First-principles data

Within RPA@PBEsol//r2SCAN+rVV10, GaMe3 adsorbed on α-quartz SiO2(0001) with 9.7 geminal silanols per nm² (coverage 0.70 per nm², intact) (remark: not checked against measurements) is found to have an adsorption energy (negative if bound) of -0.46 eV.